[optB88-vdW//rev-vdW-DF2] SiH3 on TaSi2(10-12) with Si termination and an I precoverage of 6.5 per nm², supercell area of 1.53 nm² (remark: the same calculation in rev-vdW-DF2 missed its lab check on clean surfaces; the surface itself rearranges; the layer rearranges into a higher form than its reference, and a lower one may exist; an adsorbed state may be short-lived; the search may have missed a lower arrangement of the layer): formation energy (against SiH4(g) and H2(g)) = 0.73 eV, change in adsorption energy from the clean surface (positive if weaker) = 1.55 eV
[DFT-HSE06] V_Si near the SiO2/Si0.75Ge0.25(110) interface (Si0.75Ge0.25 pseudomorphic to Si), 2.9 Å deep on the Si0.75Ge0.25 side of interface 1, 2 Ge + 2 Si nearest neighbours, EF = E_VBM(Si0.75Ge0.25), referenced to elemental Si (remark: one site in one model; not checked against measurements): formation energy (charge -2) = 4.34 eV
[DFT-r2SCAN] near-interface C vacancy at nitrided SiO2 on the polar faces of 4H-SiC, 3.2 Å into the 4H-SiC from interface 2, the C face, (000-1), of 4H-SiC against nitrided SiO2, at a site bonded to 4 Si, Fermi level at the VBM of 4H-SiC, against graphite (remark: one site in one model; includes a wider rearrangement of the stack; involves a charge that breaks a bond of the interface's own; not checked against measurements): formation energy (charge -1) = 5.21 eV, formation energy (charge -2) = 7.95 eV
[DFT-HSE06] Hf replacing Si near the interface of (100)-oriented orthorhombic Hf0.5Zr0.5O2 on amorphous SiO2, 1.0 Å into the amorphous SiO2 from interface 2, at a site bonded to 5 O, Fermi level at the VBM of orthorhombic Hf0.5Zr0.5O2, against hcp Hf and Si (remark: one site in one model; a hybrid's energy for a metal is a doubtful reference; not checked against measurements): formation energy (charge +2) = -5.25 eV, formation energy (charge +1) = -3.12 eV, formation energy (charge 0) = -1.84 eV